monoclinic ClCs₆FH₄ (C2/m) / r2SCAN meta-GGA / calculated band gap: 3.22 eV
MoCoGaC (P63mc) / r2SCAN meta-GGA / calculated band gap: 0.00 eV
tetragonal MnNi₆Sn (P4/mmm) / r2SCAN meta-GGA / calculated band gap: 0.00 eV
rhombohedral F₄HLi₅ (R3̄m), under biaxial strain of +1.5% in the (0001) plane / DD-RSH-CAM (remark: doubtful: the k-mesh, or the interpolation on it, may be too coarse) / calculated band gap: 9.14 eV
tetragonal AuV (P4/mmm), +3% axial strain along [001] at fixed cross-section / DFT (PBEsol) / calculated band gap: 0.00 eV
tetragonal Nb₅Ru (P4/mmm), under biaxial strain of +1% in the (001) plane / SCAN+rVV10 / calculated band gap: 0.00 eV
hexagonal C₃Ge₃Si₂ (P6̄m2) / HSE06 hybrid DFT / calculated band gap: 0.44 eV
orthorhombic ordered Mg₀.₄Cd₀.₄Zn₀.₂Se (Imm2) / HSE06 hybrid DFT / calculated band gap: 2.38 eV
monoclinic Rb₂S₄Sn₂Sr (C2/m), under biaxial strain of +1% in the (001) plane / evGW@r²SCAN / calculated band gap: 2.04 eV
tetragonal CdGeIn₂Sb₄ (I4̄2m) / r2SCAN meta-GGA / calculated band gap: 0.00 eV
Ge4Si7C (P3m1), +1.5% biaxial strain in the (0001) plane / DFT (PBEsol) / calculated band gap: 0.00 eV
orthorhombic As₂Mo (Cmc2₁), under biaxial strain of +1% in the (001) plane / HSE06 hybrid DFT / calculated band gap: 0.00 eV; vs observed: unstrained As2Mo (C2/m): band gap = 0 eV (a metal, no gap)
orthorhombic Al₂GeMn₃ (Cmmm) / DFT (PBEsol) / calculated band gap: 0.00 eV
rhombohedral Cu₄Fe₃ (R3), under biaxial strain of +4.5% in the (101̄0) plane / HSE06 hybrid DFT / calculated band gap: 0.00 eV
tetragonal Ca₂GaNbO₆ (I4/m), constrained to the Sr₂GaNbO₆ lattice / HSE06 hybrid DFT / calculated band gap: 5.12 eV
tetragonal Cl₅K₂MoO (I4mm), -1% uniaxial deformation along [100] / HSE06 hybrid DFT / calculated band gap: 2.56 eV
orthorhombic AgGaTe₂ (Ima2) / DFT (PBEsol) / calculated band gap: 0.00 eV; vs observed: AgGaTe2 (chalcopyrite, I-42d): band gap = 1.32 eV (direct)
NiSeO4 (Cmcm) / PBEsol+SOC (remark: not the ground state) / calculated band gap: 0.42 eV
trigonal F₆HfLi₂ (P3̄1m), at 9 GPa / QSGW / calculated band gap: 14.03 eV
rhombohedral ordered Cd₀.₇₅Zn₀.₂₅Te (R3m) / HSE06 hybrid DFT / calculated band gap: 1.54 eV
monoclinic ordered MoReS₂.₅Te₀.₅Se (Pm), +0.5% uniaxial deformation along [100] / HSE06+D3(BJ) / calculated band gap: 0.00 eV
Mo5Ni6Al (Immm), on the lattice of Fe5Ni6Al / HSE03 / calculated band gap: 0.00 eV
triclinic C₅H₁₂Cl₂N₄OZn (P1̄), at 6 GPa / optB88-vdW+U / calculated band gap: 4.12 eV
tetragonal AlAsPTl (I4₁md), constrained to the ScAlPAs lattice / DFT (PBEsol) / calculated band gap: 0.00 eV
trigonal CdPb₅SeTe₅ (P3m1), under biaxial strain of -0.8% in the (0001) plane / HSE03 / calculated band gap: 0.89 eV
monoclinic CuO₆Sr₂W (C2/m) / HSE06 hybrid DFT / calculated band gap: 3.16 eV
TiSiC2 (P63mc), +0.75% uniaxial strain along [11-20] / DFT (PBEsol) / calculated band gap: 1.12 eV
CS2 (P42/mnm), +1.5% biaxial strain in the (001) plane / rVV10 / calculated band gap: 2.67 eV
orthorhombic CuIn₂NaSe₄ (Fmm2) / r2SCAN meta-GGA / calculated band gap: 0.40 eV
triclinic C₄H₁₆B₅NO₁₁ (P1), (001) in-plane biaxial strain of +1.5%, no out-of-plane cell relaxation / r²SCAN+rVV10 (remark: doubtful: the cell isn't fully relaxed) / calculated band gap: 6.00 eV
orthorhombic AgCo₄Rh₃ (Pmm2) / r2SCAN meta-GGA / calculated band gap: 0.00 eV
trigonal Mo₅N₃Nb (P3m1) / r²SCAN+SOC / calculated band gap: 0.00 eV